Calculated properties

With RPBE on rescaled PBEsol geometries, we obtain for the [01-1] step (for a miscut toward (111)) on the (211) surface of W (Im-3m, No. 229) (single-layer height, without reconstruction) (remark: not checked against measurements; not converged with the slab's thickness or the k-mesh; not resolved from the numerical error) a step-step interaction coefficient A (energy per unit length A/w², terrace width w) of -513 meV Å.